Simulation summary

thermal ALD of Ir on Ir(211) using sequential pulses of Ir(EtCp)(COD), O$_{3}$ and H$_{2}$, doses: 10 Pa for 2 s then 100 Pa for 10 s then 100 Pa for 10 s, with 5 s purges, cod: 1,5-cyclooctadiene by a mean-field microkinetic model on RPBE//rev-vdW-DF2 (worse than guessing on published processes) (remark: this model missed its lab check; every site acts as a step edge in the model; the precursor already loosens a ligand as it lands; the model has no sink for the precursor's carbon, so any that stays limits growth; etching; that may be false, as this functional puts deposition too far uphill; etching may be this functional's error) -> net Ir growth per cycle (100 °C) -6.6e+06 atoms/nm², net Ir growth per cycle (200 °C) -5.8e+06 atoms/nm², net Ir growth per cycle (300 °C) -5.3e+06 atoms/nm², net Ir growth per cycle (400 °C) -4.9e+06 atoms/nm²